wurtzite aluminum nitride in P63mc, N_Al, charge -2, spin 1, about Cs symmetry, nucleus: Al with 4 N at 1.81 to 1.96 Å, 2.41 Å from the atom with the most spin by PBEsol on HSE06 geometries → ²⁷Al quadrupolar coupling constant -10.1 MHz, spin density integrated over the atom's Voronoi cell 0.018 electrons
α-alumina in R-3c, C_Al, charge +3, spin 1, about C1 symmetry, nucleus: Al with 6 O at 1.83 to 1.99 Å, 1.85 Å from the atom with the most spin by PBEsol on HSE06 geometries (remark: the sign means little, as η is near 1) → ²⁷Al quadrupolar coupling constant -3.22 MHz
rutile germanium dioxide in P42/mnm, Al_Ge, charge 0, spin 1/2, about Cs symmetry, nucleus: Al with 6 O at 1.83 to 1.97 Å, part of the defect, 1.97 Å from the atom with the most spin by hybrid DFT (HSE06) → ²⁷Al quadrupolar coupling constant -4.06 MHz, η 0.07, spin density integrated over the atom's Voronoi cell -0.007 electrons, s-orbital spin population in the atom's PAW sphere -0.002 electrons, p-orbital spin population in the atom's PAW sphere -0.004 electrons, d-projected spin magnetization within the atom's PAW sphere -0.002 electrons
diamond cubic silicon in Fd-3m, B_Si-Al_Si pair, charge -1, spin 1/2, about C3v symmetry, nucleus: Al with 1 B at 2.28 Å and 3 Si at 2.46 Å, part of the defect, 2.28 Å from the atom with the most spin by PBEsol on HSE06 geometries (remark: probably depends on the cell's size) → ²⁷Al quadrupolar coupling constant 0.64 MHz, spin density integrated over the atom's Voronoi cell 0.059 electrons
hexagonal gallium nitride, v_Ga-Al_Ga pair, charge 0, spin 3/2, about Cs symmetry, nucleus: Al with 4 N at 1.87 to 1.91 Å, part of the defect, 4.7 Å from the atom with the most spin by DD-PBE0 on HSE06 geometries → ²⁷Al quadrupolar coupling constant 3.09 MHz, spin density integrated over the atom's Voronoi cell 0.000 electrons
α-quartz silica, H_i-Al_Si pair, charge +1, spin 1/2, about C1 symmetry, nucleus: Al with 4 O at 1.66 to 1.83 Å, part of the defect, 1.76 Å from the atom with the most spin by hybrid DFT (HSE06) (remark: HSE06, which gave the structure, may spread the hole too far) → ²⁷Al quadrupolar coupling constant -15.2 MHz, η 0.32, spin density integrated over the atom's Voronoi cell -0.013 electrons, s-orbital spin population in the atom's PAW sphere -0.004 electrons, p-orbital spin population in the atom's PAW sphere -0.008 electrons, d-projected spin magnetization within the atom's PAW sphere -0.002 electrons
C in Fd-3m, Al on C's site, charge +1, spin 1, about C3v symmetry, nucleus: Al with 4 C at 1.76 to 1.81 Å, part of the defect, 1.81 Å from the atom with the most spin by DD-PBE0 on HSE06 geometries (remark: probably depends on the cell's size) → ²⁷Al quadrupolar coupling constant -18.2 MHz, spin density integrated over the atom's Voronoi cell 0.107 electrons
beta-silicon nitride in P63/m, v_N-Al_Si pair, charge -1, spin 1/2, on the N site with 3 Si at a mean 1.73 Å, about Cs symmetry, nucleus: Al with 3 N at 1.87 to 1.89 Å, part of the defect, 2.72 Å from the atom with the most spin by r2SCAN on HSE06 geometries → ²⁷Al quadrupolar coupling constant 2.85 MHz, spin density integrated over the atom's Voronoi cell 0.086 electrons